First-principles data

orthorhombic LaAg$_5$Al$_7$ [Imm2]
functional: DFT-r2SCAN
ω$_p$: 4.67 eV
rms Fermi velocity ⟨v_F²⟩^(1/2): 7.78 ×10⁵ m/s
figure of merit ρ$_{0λ}$: 18.1 ×10⁻¹⁶ Ω m²
ω$_p$,min: 4.24 eV
ω$_p$,max: 5.19 eV
ρλ product along the best axis: 14.9 ×10⁻¹⁶ Ω m²

monoclinic La$_5$Sn$_3$N [C2/m]
functional: DFT-r2SCAN
ω$_p$: 0.70 eV
rms Fermi velocity ⟨v_F²⟩^(1/2): 1.63 ×10⁵ m/s
figure of merit ρ$_{0λ}$: 183 ×10⁻¹⁶ Ω m²
ω$_p$,min: 0.63 eV
ω$_p$,max: 0.77 eV
ρλ product along the best axis: 152 ×10⁻¹⁶ Ω m²

tetragonal SrPdBi$_2$ [P4/nmm]
functional: r2SCAN+rVV10
ω$_p$: 5.05 eV
rms Fermi velocity ⟨v_F²⟩^(1/2): 7.16 ×10⁵ m/s
figure of merit ρ$_{0λ}$: 15.9 ×10⁻¹⁶ Ω m²
ω$_p$,min: 1.84 eV
ω$_p$,max: 6.05 eV
ρλ product along the best axis: 11.5 ×10⁻¹⁶ Ω m²

PbY5Te4 [I4/m]
functional: r2SCAN+rVV10
ω$_p$: 4.08 eV
rms Fermi velocity ⟨v_F²⟩^(1/2): 6.56 ×10⁵ m/s
figure of merit ρ$_{0λ}$: 20.7 ×10⁻¹⁶ Ω m²
ω$_p$,min: 3.84 eV
ω$_p$,max: 4.54 eV
ρλ product along the best axis: 16.6 ×10⁻¹⁶ Ω m²

tetragonal Co$_2$VIn [P4/mmm]
functional: DFT-r2SCAN
ω$_p$: 2.12 eV
rms Fermi velocity ⟨v_F²⟩^(1/2): 2.06 ×10⁵ m/s
figure of merit ρ$_{0λ}$: 29.8 ×10⁻¹⁶ Ω m²
ω$_p$,min: 1.35 eV
ω$_p$,max: 2.41 eV
ρλ product along the best axis: 21.7 ×10⁻¹⁶ Ω m²

Pt2Ga13 [P-1]
functional: DFT-r2SCAN
ω$_p$: 5.06 eV
rms Fermi velocity ⟨v_F²⟩^(1/2): 7.76 ×10⁵ m/s
figure of merit ρ$_{0λ}$: 16.0 ×10⁻¹⁶ Ω m²
ω$_p$,min: 4.07 eV
ω$_p$,max: 5.72 eV
ρλ product along the best axis: 13.0 ×10⁻¹⁶ Ω m²

SrPt3In6 [P21/m]
functional: DFT-r2SCAN
ω$_p$: 4.03 eV
rms Fermi velocity ⟨v_F²⟩^(1/2): 5.94 ×10⁵ m/s
figure of merit ρ$_{0λ}$: 19.1 ×10⁻¹⁶ Ω m²
ω$_p$,min: 3.29 eV
ω$_p$,max: 5.12 eV
ρλ product along the best axis: 12.2 ×10⁻¹⁶ Ω m²

tetragonal Y$_2$NiPdC [P4/mmm]
functional: DFT-r2SCAN
ω$_p$: 3.91 eV
rms Fermi velocity ⟨v_F²⟩^(1/2): 4.67 ×10⁵ m/s
figure of merit ρ$_{0λ}$: 16.2 ×10⁻¹⁶ Ω m²
ω$_p$,min: 3.35 eV
ω$_p$,max: 4.85 eV
ρλ product along the best axis: 10.1 ×10⁻¹⁶ Ω m²